Computed values

At the PET-OMat-S (machine-learned potential) level, the (100) surface of MgAg3ZnGa in P21/m (7.4 Å film) shows a surface energy of 0.75 J/m2.

At the PBEsol level, the (100) surface of Zn3STe2 in Imm2 (12.4 Å film) shows a surface energy of 0.33 J/m2.

According to LDA, the (100) surface of stannite CFTS (5.4 Å thick film) (remark: not the ground state) has a surface energy of 0.95 J/m2.

According to MEAM (force field), the (11-20) surface of MnFe3Ni in R3m (7.3 Å film) has a surface energy of 2.10 J/m2.

According to HSE06, the (100) surface of Ba-Zn-Al compound BaZnAl3 in I-4m2 (13.4 Å thick film) (remark: doubtful: it includes the strain energy of another functional's geometry) has a surface energy of 0.86 J/m2.

According to SevenNet-0 (machine-learned potential), the (110) surface of Sr-Mg-La-In compound SrMgLaIn in P4mm (5.6 Å thick film) has a surface energy of 0.39 J/m2.

According to AM05, the (10-10) surface of Ta-Ni-Zn compound Ta2Ni3Zn in P6_3/mmc (12.6 Å thick film) (remark: doubtful: it includes the strain energy of another functional's geometry) has a surface energy of 3.16 J/m2.

According to PBEsol, the (001) surface of Ti-Ta-Mo compound Ti3TaMo8 in Immm (14.3 Å thick film) has a surface energy of 3.94 J/m2.